First-principles data

With PBEsol, we obtain for the (110) surface plane of TiNbCN (space group P4/mmm) (d_slab = 6.5 Å) an electron work function of 3.41 eV.
With PBE, we obtain for the (110) surface plane of PdBiSb (space group P-1) (d_slab = 9.4 Å) a mean density of states in a window of roughly ±0.2 eV centred on E_F of 0.514 states/eV per atom.
With PBE+D3(BJ), we obtain for the (110) surface plane of antifluorite dimagnesium stannide (d_slab = 14.3 Å) a mean density of states in a window of roughly ±0.2 eV centred on E_F of 0.051 states/eV per atom.
Calculations on Ga3PAs2 (space group P3m1) with PBE0@PBE yield a theoretical minimum direct band gap of 2.358 eV.
Calculations on B20-type rhodium monogermanide with rev-vdW-DF2 (remark: doubtful) yield a mean density of states in a window of roughly ±0.4 eV centred on E_F of 0.315 states/eV per atom.
With PBE0@PBE, we obtain for ordered Mg0.5Zn0.5S0.5Se0.5 (space group P3m1) a theoretical energy gap of 3.49 eV.
Calculations on ordered In0.5Al0.375Ga0.125S0.375Se0.625 (space group Pm) with PBE+D3(BJ) (remark: doubtful) yield a CBM effective mass of 0.18 m₀.
With PBE+D3(BJ), we obtain for neutral antisite Pb on the I sublattice (PbI) (8-fold site) in Li4PbSe2I2 (space group P4/mmm) (36-atom simulation cell) a theoretical width of the largest electronic gap close to E_F of 0.279 eV and a theoretical HOMO-LUMO gap of 0.000 eV.
With PBE, we obtain for MgSnGeSiN4 (space group P1) (remark: doubtful) a CBM effective mass of 0.83 m₀.
With r2SCAN, we obtain for La3Pd3As4 (space group I-43d) an a of 9.639 angstrom.
Calculations on Zn on the Ga site (ZnGa) in ordered InGa0.5Al0.5O3 (space group R3) (sublattice concentration 1/4) with PBE yield an a of 5.267 angstrom, a c-axis length of 13.87 angstrom, an average of the 6 shortest interatomic distances from the doping site of 2.145 angstrom and a volumetric strain based on volume per atom of 0.980 %.
With PBE, we obtain for Cs2RbSn3Br9 (space group P-3m1) a volume per atom of 40.7 A^3/atom.
With LDA, we obtain for a sheet of Zn3CdCl8 (space group R-3m) (1 layer) an ionization energy of 7.93 eV.
Calculations on ordered Sn0.5Ge0.5Sb2Te4 (space group R-3m) with optB88-vdW yield an elastic stiffness constant C13 of 20.78 GPa, an elastic stiffness constant C33 of 37.07 GPa, an elastic stiffness constant C44 of 23.97 GPa and a Poisson's ratio from the Hill-averaged bulk and shear moduli of 0.236.
With LDA, we obtain for the (11-20) surface plane of layered hexagonal scandium(III) nitride (d_slab = 9.2 Å) an EA of 2.37 eV.
Calculations on zirconium trialuminide (ZrAl3) (space group Fmmm) with PBE yield a mean density of states in a window of roughly ±0.4 eV centred on E_F of 0.286 states/eV per atom.
With r2SCAN, we obtain for ordered Sc0.625Al0.375N (space group Cmm2) (remark: doubtful: it includes the strain energy of another functional's geometry) an E_form of -1.83 eV/atom.
Calculations on CaAu2O4 (space group I4_1/a) with PBEsol yield a highest phonon frequency at q = 0 for the cell used in the calculation of 622.6 cm^-1.
With PW91, we obtain for a neutral vacancy on the Si sublattice (VSi) (site 4 of 7) in Ge5Si7 (space group P3m1) (Si-rich environment, 48 atoms per supercell) (remark: doubtful: it includes the strain energy of another functional's geometry) a ΔE_f of 2.96 eV.
With PBE, we obtain for Si5C (space group P3m1) a volume per atom of 17.0 A^3/atom.
Calculations on vacancy-ordered double perovskite cesium hexachlorotellurate(IV) with PBEsol yield an a of 10.43 angstrom, a calculated density of 3.552 g cm⁻³, an average distance from each atom to its closest neighbor of 2.798 angstrom and a mean shortest distance from Cl to any other atom of 2.545 angstrom. Measurements on it find a = 10.45 Å (J1_1 (K2PtCl6 type)) and a density of 3.5 g/cm³.
Calculations on In2Te5 (space group I4/m) with r2SCAN yield a hole effective mass (harmonic mean over directions) of 0.328 m₀.
Calculations on the (11-20) surface plane of Pb3Sn2S2Se3 (space group R-3m) (d_slab = 8.6 Å) with PBEsol yield an ionization energy of 4.65 eV.
With r²SCAN+D3(BJ), we obtain for an isolated sheet of m-gallium monotelluride (layer count 2) (remark: doubtful: it includes the strain energy of another functional's geometry) a cleavage energy of 0.47 J m-2.